We ran r2SCAN on a Zn atom (neighbours O at 1.89, 1.95 and 1.95 Å; H at 1.61 Å; nearest metal In at 2.88 Å; 1.61 Å from the defect) at an O vacancy holding one H (charge -1; as H on metal; the missing O was bonded to 1 In, 1 Ga and 2 Zn; nearest metals In at 1.6 Å, Ga at 1.6 Å, Zn at 2.5 Å, Ga at 2.9 Å and Zn at 2.9 Å) in amorphous In-Ga-Zn-O (In:Ga:Zn = 1:1:2) (remark: not checked against measurements; a learned potential made the glass; metals trap two of the electrons, and in HSE06 such forms are almost never as stable as charge +1; without the cell's charged background, about 0.2 eV higher per unit of positive charge; with the core hole its sign may differ) and found that its initial-state Zn 1s core-level shift (CLS) from the mean Zn binding energy in the defect-free film is -0.03 eV and its initial-state chemical shift of the Zn 1s XPS binding energy from the same atom's defect-free value is -0.01 eV.
When a Zn atom (bonded to 4 O; to 5 O without the defect; 2.68 Å from the defect) at an O vacancy holding one H (charge +1; as H on metal; the missing O was bonded to 3 In and 2 Zn; nearest metals Zn at 1.9 Å, In at 2.1 Å, In at 2.5 Å, In at 2.7 Å and Zn at 2.7 Å) in amorphous In-Zn oxide (In:Zn = 1:2) is calculated with r2SCAN (remark: not checked against measurements; a learned potential made the glass; without the cell's charged background, about 0.2 eV higher per unit of positive charge; with the core hole its sign may differ), the initial-state Zn 1s core-level shift (CLS) from the mean Zn binding energy in the defect-free film is -0.08 eV and the initial-state chemical shift of the Zn 1s XPS binding energy from the same atom's defect-free value is -0.06 eV.
We ran r2SCAN on a Zn atom (bonded to 4 O; 3.55 Å from the defect) at an O vacancy holding one H (charge +1; as H on metal; the missing O was bonded to 1 Ga and 2 Zn; nearest metals Ga at 1.7 Å, Zn at 2.0 Å, Zn at 2.1 Å, Ga at 3.0 Å and Zn at 3.4 Å) in Ga-Zn-O in the amorphous phase (Ga:Zn at. ratio 1:2) (remark: not checked against measurements; a learned potential made the glass; without the cell's charged background, about 0.2 eV higher per unit of positive charge; with the core hole its sign may differ) and found that its initial-state Zn 1s core-level shift (CLS) from the mean Zn binding energy in the defect-free film is -0.32 eV and its initial-state chemical shift of the Zn 1s XPS binding energy from the same atom's defect-free value is 0.09 eV.
We ran r2SCAN on a Zn atom (bonded to 5 O; 3.90 Å from the defect) at interstitial H (charge -1; as H on metal; nearest metals In at 1.8 Å, In at 1.9 Å, Zn at 2.9 Å, Zn at 3.0 Å and Zn at 3.2 Å) in amorphous In-Zn oxide (In:Zn = 1:1) (remark: not checked against measurements; a learned potential made the glass; usually not the lowest form at this charge; without the cell's charged background, about 0.2 eV higher per unit of positive charge; with the core hole its sign may differ) and found that its initial-state Zn 1s core-level shift (CLS) from the mean Zn binding energy in the defect-free film is -0.43 eV and its initial-state chemical shift of the Zn 1s XPS binding energy from the same atom's defect-free value is -0.01 eV.
We ran r2SCAN on a Zn atom (bonded to 5 O; 2.79 Å from the defect) at interstitial H (charge -1; as a hydroxyl; nearest metals In at 2.4 Å, In at 2.7 Å, In at 2.7 Å, In at 2.8 Å and Zn at 2.8 Å) in In-Zn-O in the amorphous phase (In:Zn at. ratio 2:1) (remark: not checked against measurements; a learned potential made the glass; the structure isn't a minimum in HSE06; it may ionize in a larger cell; metals trap two of the electrons, and in HSE06 such forms are almost never as stable as charge +1; without the cell's charged background, about 0.2 eV higher per unit of positive charge; with the core hole its sign may differ) and found that its initial-state Zn 1s core-level shift (CLS) from the mean Zn binding energy in the defect-free film is 0.01 eV and its initial-state chemical shift of the Zn 1s XPS binding energy from the same atom's defect-free value is -0.08 eV.
We ran r2SCAN on a Zn atom (with a share of the trapped electrons; neighbours O at 1.93 and 2.05 Å; nearest metal Zn at 2.58 Å; 1.93 Å from the defect) at an O vacancy holding one H (charge -1; as H on metal; the missing O was bonded to 2 In and 2 Zn; nearest metals Zn at 1.9 Å, In at 1.9 Å, Zn at 2.1 Å, In at 2.4 Å and Zn at 2.7 Å) in In-Zn-O in the amorphous phase (In:Zn at. ratio 1:3) (remark: not checked against measurements; a learned potential made the glass; it may ionize in a larger cell; metals trap two of the electrons, and in HSE06 such forms are almost never as stable as charge +1; without the cell's charged background, about 0.2 eV higher per unit of positive charge; with the core hole its sign may differ) and found that its initial-state Zn 1s core-level shift (CLS) from the mean Zn binding energy in the defect-free film is 1.18 eV and its initial-state chemical shift of the Zn 1s XPS binding energy from the same atom's defect-free value is -0.03 eV.
When a Zn atom (neighbours O at 1.96, 2.00 and 2.14 Å; H at 1.63 Å; nearest metal Ga at 2.86 Å; 1.63 Å from the defect) at an O vacancy holding one H (charge +1; as H on metal; the missing O was bonded to 2 Ga and 2 Zn; nearest metals Zn at 1.9 Å, Ga at 1.9 Å, Zn at 2.4 Å, Ga at 2.4 Å and Zn at 3.4 Å) in Ga-Zn-O in the amorphous phase (Ga:Zn at. ratio 2:1) is calculated with r2SCAN (remark: not checked against measurements; a learned potential made the glass; without the cell's charged background, about 0.2 eV higher per unit of positive charge; with the core hole its sign may differ), the initial-state Zn 1s core-level shift (CLS) from the mean Zn binding energy in the defect-free film is 0.84 eV and the initial-state chemical shift of the Zn 1s XPS binding energy from the same atom's defect-free value is 0.48 eV.
We ran r2SCAN on a Zn atom (bonded to 4 O; 3.31 Å from the defect) at an O vacancy with one H 3.4 Å away (charge -1; as H on metal; the missing O was bonded to 1 Ga and 2 Zn; the metals nearest to the vacant site are Zn at 1.6 Å, Zn at 1.7 Å, Zn at 2.1 Å, Zn at 2.2 Å and Zn at 3.3 Å) in amorphous In-Ga-Zn-O (In:Ga:Zn = 1:1:4) (remark: not checked against measurements; a learned potential made the glass; it may ionize in a larger cell; metals trap two of the electrons, and in HSE06 such forms are almost never as stable as charge +1; includes a lasting rearrangement of the glass; without the cell's charged background, about 0.2 eV higher per unit of positive charge; with the core hole its sign may differ) and found that its initial-state Zn 1s core-level shift (CLS) from the mean Zn binding energy in the defect-free film is -0.01 eV and its initial-state chemical shift of the Zn 1s XPS binding energy from the same atom's defect-free value is -0.22 eV.
We ran r2SCAN on a Zn atom (bonded to 4 O; 3.78 Å from the defect) at interstitial H (charge -1; as a hydroxyl; nearest metals Zn at 2.1 Å, Zn at 2.3 Å, Zn at 2.4 Å, In at 2.5 Å and In at 2.7 Å) in amorphous In-Ga-Zn-O (In:Ga:Zn = 2:1:3) (remark: not checked against measurements; a learned potential made the glass; the structure isn't a minimum in HSE06; metals trap two of the electrons, and in HSE06 such forms are almost never as stable as charge +1; includes a lasting rearrangement of the glass; without the cell's charged background, about 0.2 eV higher per unit of positive charge; with the core hole its sign may differ) and found that its initial-state Zn 1s core-level shift (CLS) from the mean Zn binding energy in the defect-free film is -0.40 eV and its initial-state chemical shift of the Zn 1s XPS binding energy from the same atom's defect-free value is -0.05 eV.
We ran r2SCAN on a Zn atom (bonded to 4 O; 2.42 Å from the defect) at interstitial H (charge -1; as a hydroxyl; nearest metals Zn at 2.3 Å, Zn at 2.4 Å, Ga at 2.6 Å, In at 2.6 Å and In at 3.0 Å) in amorphous In-Ga-Zn-O (In:Ga:Zn = 1:3:2) (remark: not checked against measurements; a learned potential made the glass; metals trap two of the electrons, and in HSE06 such forms are almost never as stable as charge +1; without the cell's charged background, about 0.2 eV higher per unit of positive charge; with the core hole its sign may differ) and found that its initial-state Zn 1s core-level shift (CLS) from the mean Zn binding energy in the defect-free film is 0.28 eV and its initial-state chemical shift of the Zn 1s XPS binding energy from the same atom's defect-free value is 0.68 eV.
When a Zn atom (bonded to 4 O; 3.28 Å from the defect) at interstitial H (charge -1; as H on metal; nearest metals Zn at 1.8 Å, In at 1.8 Å, In at 2.7 Å, Zn at 3.3 Å and Zn at 3.3 Å) in amorphous In-Ga-Zn-O (In:Ga:Zn = 3:2:1) is calculated with r2SCAN (remark: not checked against measurements; a learned potential made the glass; usually not the lowest form at this charge; without the cell's charged background, about 0.2 eV higher per unit of positive charge; with the core hole its sign may differ), the initial-state Zn 1s core-level shift (CLS) from the mean Zn binding energy in the defect-free film is -0.03 eV and the initial-state chemical shift of the Zn 1s XPS binding energy from the same atom's defect-free value is -0.05 eV.
When a Zn atom (bonded to 4 O; to 3 O without the defect; 3.46 Å from the defect) at an O vacancy holding one H (charge +1; as H on metal; the missing O was bonded to 2 Ga and 1 Zn; nearest metals Ga at 1.9 Å, Ga at 2.0 Å, Zn at 2.6 Å, Zn at 3.0 Å and Zn at 3.4 Å) in Ga-Zn-O in the amorphous phase (Ga:Zn at. ratio 1:5) is calculated with r2SCAN (remark: not checked against measurements; a learned potential made the glass; without the cell's charged background, about 0.2 eV higher per unit of positive charge; with the core hole its sign may differ), the initial-state Zn 1s core-level shift (CLS) from the mean Zn binding energy in the defect-free film is 0.63 eV and the initial-state chemical shift of the Zn 1s XPS binding energy from the same atom's defect-free value is -0.05 eV.
We ran r2SCAN on a Zn atom (bonded to 4 O; 3.79 Å from the defect) at an O vacancy holding two H (charge +2; as one H on metal and a hydroxyl; the missing O was bonded to 2 In and 1 Zn; nearest metals In at 1.8 Å, Zn at 2.5 Å, Zn at 2.7 Å, In at 2.8 Å and Zn at 3.2 Å) in amorphous In-Ga-Zn-O (In:Ga:Zn = 2:1:2) (remark: not checked against measurements; a learned potential made the glass; the structure isn't a minimum in HSE06; includes a lasting rearrangement of the glass; without the cell's charged background, about 0.2 eV higher per unit of positive charge; with the core hole its sign may differ) and found that its initial-state Zn 1s core-level shift (CLS) from the mean Zn binding energy in the defect-free film is -0.03 eV and its initial-state chemical shift of the Zn 1s XPS binding energy from the same atom's defect-free value is -0.04 eV.
We ran r2SCAN on a Zn atom (bonded to 4 O; to 3 O without the defect; 3.04 Å from the defect) at an O vacancy with one H 3.0 Å away (charge -1; as H on metal; the missing O was bonded to 1 In, 1 Ga and 1 Zn; the metals nearest to the vacant site are Zn at 1.6 Å, In at 2.0 Å, Ga at 2.5 Å, Zn at 3.1 Å and Zn at 3.5 Å) in a-InGaZnO4 obtained at a quenching rate of 270 K ps⁻¹ (remark: not checked against measurements; a learned potential made the glass; it may ionize in a larger cell; metals trap two of the electrons, and in HSE06 such forms are almost never as stable as charge +1; includes a lasting rearrangement of the glass; without the cell's charged background, about 0.2 eV higher per unit of positive charge; with the core hole its sign may differ) and found that its initial-state Zn 1s core-level shift (CLS) from the mean Zn binding energy in the defect-free film is -0.40 eV and its initial-state chemical shift of the Zn 1s XPS binding energy from the same atom's defect-free value is -0.56 eV.
When a Zn atom (neighbours O at 1.95, 2.05, 2.05 and 2.19 Å; H at 1.89 Å; nearest metal In at 3.06 Å; 1.89 Å from the defect) at an O vacancy holding one H (charge +1; as H on metal; the missing O was bonded to 3 In and 1 Zn; nearest metals In at 1.8 Å, In at 2.0 Å, Zn at 2.2 Å, In at 2.4 Å and In at 3.4 Å) in In-Zn-O in the amorphous phase (In:Zn at. ratio 5:1) is calculated with r2SCAN (remark: not checked against measurements; a learned potential made the glass; includes a lasting rearrangement of the glass; without the cell's charged background, about 0.2 eV higher per unit of positive charge; with the core hole its sign may differ), the initial-state Zn 1s core-level shift (CLS) from the mean Zn binding energy in the defect-free film is 0.64 eV and the initial-state chemical shift of the Zn 1s XPS binding energy from the same atom's defect-free value is 0.34 eV.
When a Zn atom (bonded to 4 O; 3.63 Å from the defect) at an O vacancy holding two H (charge 0; as two H on metals; the missing O was bonded to 2 Ga and 1 Zn; nearest metals Ga at 1.7 Å, Ga at 2.9 Å, Ga at 3.1 Å, Zn at 3.6 Å and Ga at 3.7 Å) in Ga-Zn-O in the amorphous phase (Ga:Zn at. ratio 1:1) is calculated with r2SCAN (remark: not checked against measurements; a learned potential made the glass; includes a lasting rearrangement of the glass; with the core hole its sign may differ), the initial-state Zn 1s core-level shift (CLS) from the mean Zn binding energy in the defect-free film is 0.40 eV and the initial-state chemical shift of the Zn 1s XPS binding energy from the same atom's defect-free value is 0.66 eV.